Calculated properties

Task: estimate the r2SCAN result for Dy5AsS5 (C2/m).
Answer: crystal density 6.74 g/cc, E_compound − E_competing phases 1 meV per atom and density of states at the Fermi level 0.25 per eV per atom